We ran r²SCAN on KTlInTiCl₆ in R3, No. 146 (+2% (112̄0) biaxial strain, out-of-plane dimension fixed) and found that its maximum local spin moment is 0.876 μB, its total energy per atom referenced to zero strain is 1.349 meV per atom and its avg. in-plane stress (+ = tension) is 0.613 GPa. When W₂VSnS₈ in Imm2, No. 44 (under biaxial strain of -1.5% in the (010) plane) is calculated with HSE12s, the maximum local spin moment is 1.635 μB. When VNbO4 in P21/m is calculated with HSE06, the maximum local spin moment is 1.723 μB. When Hf₂CoN₂ in I4/mmm, No. 139 is calculated with PBEsol (remark: doubtful), the maximum local spin moment is 0.226 μB. When MnAl₂ in P4/mmm, No. 123 (ferromagnetic alignment) is calculated with r²SCAN (remark: doubtful), the maximum local spin moment is 2.244 μB. When ZrV₂S₄ in Cm, No. 8 (lattice fixed to that of ZrV₂Se₄) is calculated with r²SCAN, the maximum local spin moment is 2.487 μB. We ran HSE06 on RbIrSbO₆ in P312, No. 149 (under +1.8% shear between [112̄0] and [0001]) and found that its maximum local spin moment is 1.563 μB. When PbCr₂O₅ in P2₁/m, No. 11 is calculated with WC (remark: not the ground state), the maximum local spin moment is 1.778 μB. We ran PBEsol on MnNiGe in P6₃/mmc, No. 194 (↑↑↓↓ spin order) and found that its maximum local spin moment is 2.751 μB, its energy relative to the ferromagnetically initialized state is 24.63 meV per Mn atom and its density of electronic states g(E) within roughly 0.4 eV on either side of the Fermi level is 0.729 states/eV per atom. We ran PBEsol+SOC on MoReTe4 in P-6m2 and found that its maximum local spin moment is 0.011 μB. When SrMnIn₃ in Pm3̄m, No. 221 (+1% strain applied along the [001] axis) is calculated with r²SCAN, the maximum local spin moment is 3.220 μB, the total energy per atom referenced to zero strain is 1.027 meV per atom and the axial stress under uniaxial loading (tensile positive) is 1.192 GPa. When Pb₂FeMoO₆ in Fm3̄m, No. 225 (lattice fixed to that of Ba₂FeMoO₆) is calculated with HSE06 (remark: doubtful), the maximum local spin moment is 4.077 μB. We ran HSE06 on MnPtSe₃S in Pm, No. 6 (ferromagnetic alignment) and found that its maximum local spin moment is 3.684 μB. When FeZnPb₂O₆ in R3, No. 146 (-1.5% strain applied along the [0001] axis) is calculated with HSE06, the maximum local spin moment is 4.144 μB. We ran r²SCAN on CsMnFeCl6 in P312 (remark: not the ground state) and found that its maximum local spin moment is 4.438 μB. When TlCrO₂Cl₂ in Pmm2, No. 25 (opposite spins on successive (010) layers) is calculated with PBE0, the maximum local spin moment is 2.652 μB. When SrCuTeO₆ in P312, No. 149 is calculated with HSE06, the maximum local spin moment is 0.688 μB. When Ba₄NiNbO₈ in Cmmm, No. 65 is calculated with PBEsol, the maximum local spin moment is 0.798 μB. When CrAlF₆ in Fm3̄m, No. 225 (lattice fixed to that of MoAlF₆) is calculated with PBEsol, the maximum local spin moment is 2.711 μB. We ran LDA+U on Sr₂NiSeO₆ in I4/m, No. 87 (remark: not the ground state) and found that its maximum local spin moment is 1.778 μB. We ran HSE06 on Eu₄Sb₂O in I4/mmm, No. 139 (+2.4% (001) biaxial strain, out-of-plane dimension fixed) and found that its maximum local spin moment is 6.735 μB. We ran rev-vdW-DF2 on MnSe in P3̄m1, No. 164 (under biaxial strain of -2% in the (0001) plane) and found that its maximum local spin moment is 3.495 μB, its median photon energy hν for optical transitions is 2.804 eV, its total energy per atom referenced to zero strain is 4.034 meV per atom and its avg. in-plane stress (+ = tension) is -1.409 GPa. We ran HSE06 on MgNiO₂ in P4/mmm, No. 123 and found that its maximum local spin moment is 1.745 μB. We ran B3PW91 on CaFeTeO6 in P312 (spins 120° spiral) and found that its maximum local spin moment is 1.898 μB.